First-principles data

Calculations on Co2Cu2Al (space group Imm2) (-0.5% uniaxial strain along [100]) with EAM (force field) (remark: doubtful: it relaxed to a cell whose proportions differ from the given one's by over 8%) yield a strain energy per atom of 0.094 meV atom⁻¹ and an applied uniaxial stress (σ > 0 for tension) of -0.497 GPa. With WC, we obtain for Sr3MgNb2O9 (space group P-3m1) (+1% uniaxial strain along [11-20], other dimensions held) (remark: doubtful: it includes the strain energy of another functional's geometry) a strain energy per atom of 3.784 meV atom⁻¹. Calculations on a sheet of Bi₂AsSb₃Se₄Te₅ (uniaxial ε = -2.4% along the shortest lattice translation) with DFT-LDA yield a strain energy per atom of 3.743 meV atom⁻¹ and a 2D uniaxial stress σ (positive in tension) of -1.749 N/m. With DFT-LDA, we obtain for CuAu-ordered InGaSb2 (space group P-4m2) (-2% biaxial strain in the (001) plane) a strain energy per atom of 6.000 meV atom⁻¹ and an average in-plane stress (tensile positive) of -1.613 GPa. Calculations on Hf3ZrCN3 (space group Pm) (+1.6% uniaxial strain along [100]) with PET-OMAD-S (machine-learned potential) yield a strain energy per atom of 3.949 meV atom⁻¹ and an applied uniaxial stress (σ > 0 for tension) of 6.775 GPa. Calculations on RuIr (space group P-6m2) (ε_biax = -1.2% in the (0001) plane) with GGA-PBE (remark: doubtful) yield a strain energy per atom of 8.525 meV atom⁻¹. Calculations on Li8PbO6 (space group R-3) (+6.75% shear strain between [1-100] and [0001]) with GGA-PBE yield a strain energy per atom of 7.444 meV atom⁻¹ and a shear component of the stress tensor of 3.676 GPa. With optB88-vdW, we obtain for a sheet of MoO₂Br₂ (+1% equibiaxial in-plane strain) a strain energy per atom of 1.640 meV atom⁻¹ and a mean in-plane stress (σxx + σyy)/2 (negative in compression) of 0.878 N/m.